First-principles data

RPBE//rev-vdW-DF2 gives CH2OH/Ir(111) (methylcyclopentadienyl precoverage 1.9 nm⁻²) (1.61 nm² cell) (remark: the same calculation in rev-vdW-DF2 missed its lab check on clean surfaces) a formation energy relative to CH4(g), H2O(g) and H2(g) of 1.91 eV.
DD-PBE0 on HSE06 geometries predicts that Se on Si's site next to Zn on Si's site in diamond cubic Si [Fd-3m] (charge +1, spin 1/2, about Cs symmetry, nucleus: Si with 4 Si at 2.35 to 2.37 Å, 2.35 Å from the atom with the most spin, mean of 2 alike) (remark: probably depends on the cell's size) has a net unpaired spin inside the atomic Voronoi polyhedron of 0.033 electrons.
r2SCAN on HSE06 geometries gives Ge_Ga-Fe_Ga in monoclinic Ga2O3 (charge +1, spin 5/2, on the Ga site with 4 O at a mean 1.84 Å and the Ga site with 6 O at a mean 2.00 Å, about C1 symmetry, nucleus: Ge with 4 O at 1.75 to 1.77 Å, part of the defect, 3.51 Å from the atom with the most spin) a net unpaired spin inside the atomic Voronoi polyhedron of 0.003 electrons.
TASK predicts that a Ga vacancy near the interface of an Al2O3 layer on a GaN(0001) substrate (0.8 Å into the GaN from interface 1, the Ga face, (0001), of GaN against Al2O3) (remark: one site in one model; a metastable level in HSE06; the defect moves or rebonds away from this site; includes a wider rearrangement of the stack; the same calculation in HSE06 missed its lab check) has a thermodynamic charge transition level ε(+2/+1) referenced to the GaN valence band maximum of 1.36 eV.
r2SCAN+rVV10 with HSE06 band edges + a hydrogenic model with r2SCAN's band mass predicts that Li on Ge's site in Ge4SeS3 [P-1] (an ordered alloy, on the 2i site with 3 S neighbours at a mean 2.44 Å) (remark: this method missed its lab check) has a (0/1-) CTL above the VBM of 0.04 eV and a (0/1-) CTL below the CBM of 1.57 eV.
RPBE on r2SCAN geometries predicts that Si_Hf in HfC [Fm-3m] (rich limits set by the pure elements or spontaneous vacancies, ignoring other compounds) (remark: not checked against measurements) has a defect formation energy of dissolved Si, Hf-rich chemical potentials, bulk Si reference of 4.58 eV and a defect formation energy of dissolved Si, C-rich chemical potentials, bulk Si reference of 3.46 eV.
HSE06 gives Cd_Ga-As_N in hexagonal GaN (in its lowest form at each charge) (remark: not checked against measurements) a relaxation volume for q = +1, E_F at the VBM of 23.4 Å³, an Ω_rel for q = +1 with E_F at the conduction-band minimum of 29.5 Å³, a slope of defect formation energy vs. (001) biaxial tensile strain, charge state +1, Fermi level at VBM of -662 meV/% and a slope of defect formation energy vs. tensile strain, uniaxial stress along [100], charge +1, Fermi level at the valence band edge of -225 meV/%.
r2SCAN+rVV10 predicts that a slab model of the antipolar orthorhombic Pbca Hf0.5Zr0.5O2 (001) surface (free-standing, 6 cation layers) (indexed on a 10.0 × 5.2 × 5.1 Å cell, Hf and Zr in alternate planes, bare, doped with 1 Ge for Hf per 53 Å² cell, dopants in the outermost cation layer) (remark: this method missed its lab check) has a segregation energy per Ge atom from the film center, negative if favored of -1.209 eV per Ge.